Computed values

DFT (PBEsol) run on W4MoN5 [P-6m2], -0.8% biaxial strain in the (0001) plane finished: lattice constant a = 2.824 Å, lattice constant c = 14.44 Å, density = 15.01 g/cm³, mean distance to the nearest neighbour = 2.168 Å, shortest distance from W to its first shell of neighbours = 2.143 Å, longest distance from W to its first shell of neighbours = 2.183 Å
DFT (PBE) run on PdAg2Cu3Sn2 [Pm], -0.8% uniaxial strain along [100] finished: lattice constant a = 5.021 Å, lattice constant b = 4.605 Å, lattice constant c = 5.708 Å, density = 9.440 g/cm³, mean distance to the nearest neighbour = 2.768 Å, shortest distance from Pd to its first shell of neighbours = 2.792 Å
DFT (PBEsol) run on caesium [Im-3m] finished: lattice constant a = 6.006 Å, density = 2.037 g/cm³, mean distance to the nearest neighbour = 5.201 Å, shortest distance from Cs to its first shell of neighbours = 5.201 Å, longest distance from Cs to its first shell of neighbours = 5.201 Å [lab value: a = 6.05 Å (bcc, equilibrium value at absolute zero), density = 1.9 g/cm³]
DFT (PBE) run on ZrSn3S8, ultrathin sheet, +1.5% uniaxial strain in its plane, at right angles to a shortest lattice vector finished: lattice constant a = 3.674 Å, lattice constant b = 13.05 Å, mean distance to the nearest neighbour = 2.578 Å, height between the outermost atoms = 2.979 Å, shortest distance from Zr to its first shell of neighbours = 2.568 Å, longest distance from Zr to its first shell of neighbours = 2.645 Å
DFT (PBE) run on YReRu2Si2 [Cmmm], +1% uniaxial strain along [100] finished: lattice constant a = 5.635 Å, lattice constant b = 9.314 Å, lattice constant c = 3.771 Å, density = 8.951 g/cm³, mean distance to the nearest neighbour = 2.562 Å, shortest distance from Re to its first shell of neighbours = 2.478 Å
DFT (PBEsol) run on TiCr3Al2C2 [P3m1] finished: lattice constant a = 2.866 Å, lattice constant c = 12.82 Å, density = 5.131 g/cm³, mean distance to the nearest neighbour = 2.136 Å, shortest distance from Al to its first shell of neighbours = 2.634 Å, longest distance from Al to its first shell of neighbours = 2.866 Å
DFT (PBE) run on MgPb2Sn3S6 [P4/mmm] finished: lattice constant a = 4.139 Å, lattice constant c = 17.42 Å, density = 5.491 g/cm³, mean distance to the nearest neighbour = 2.764 Å
DFT (LDA) run on caesium arsenide [Fm-3m], at 2 GPa finished: lattice constant a = 8.248 Å, density = 5.607 g/cm³, mean distance to the nearest neighbour = 3.572 Å
DFT (PBE) run on CoPd2Ni [P4/mmm], +3% biaxial strain in the (110) plane finished: lattice constant a = 3.841 Å, lattice constant c = 3.744 Å, density = 9.946 g/cm³, mean distance to the nearest neighbour = 2.647 Å, shortest distance from Co to its first shell of neighbours = 2.647 Å, longest distance from Co to its first shell of neighbours = 2.784 Å
DFT (PBE) run on IrAl5Cu [P-6m2], +4.5% biaxial strain in the (0001) plane finished: lattice constant a = 3.007 Å, lattice constant c = 28.60 Å, density = 5.793 g/cm³, mean distance to the nearest neighbour = 2.629 Å, shortest distance from Al to its first shell of neighbours = 2.567 Å, longest distance from Al to its first shell of neighbours = 3.007 Å
DFT (PBE) run on SnSi3CGe3 [Cm], -1.2% uniaxial strain along [001] finished: lattice constant a = 12.70 Å, lattice constant b = 3.892 Å, lattice constant c = 6.626 Å, density = 4.453 g/cm³, mean distance to the nearest neighbour = 2.201 Å, shortest distance from C to its first shell of neighbours = 1.911 Å
DFT (PBEsol) run on TaNbN2 [P3m1] finished: lattice constant a = 3.136 Å, lattice constant c = 6.010 Å, density = 9.791 g/cm³, mean distance to the nearest neighbour = 1.968 Å